Simulation summary

Task: estimate the r²SCAN result for Na3ZrV2Se6 (space group C2/m).
Answer: mean Bader charge (Na) 0.85 e, mean Bader charge (Zr) 2.08 e, mean Bader charge (V) 1.36 e and mean Bader charge (Se) -1.23 e

Task: estimate the r²SCAN result for YSc11 (space group P6/mmm).
Answer: magnetisation 0.29 T and spin polarisation at Fermi level -42 %

Task: estimate the r²SCAN result for Ag2VO2(AsO4) (space group P-1).
Answer: electrons per atom (filled shells, As 4p) 1.2, band centre from the valence band top (filled shells, As 4p) -5.89 eV, electrons per atom (filled shells, O 2p) 4.9 and band centre from the valence band top (filled shells, O 2p) -3.57 eV

Task: estimate the r2SCAN+rVV10 result for Cs2SrZn2Se4 (space group C2/m).
Answer: electron effective mass 0.27 electron masses